First-principles data

| Crystal | Space group | Case | Functional | Calculated band gap [eV] |
|---|---|---|---|---|
| Ca2AsI(11-20) surface | R-3m | 4.3 Å film | GW (G0W0@r2SCAN) | 3.12 |